Q: What does r2SCAN give for Na3AlF6 (R3) (anion: F)?
A: The reaction energy for hydrolysis to HF is 0.73 eV per H₂O.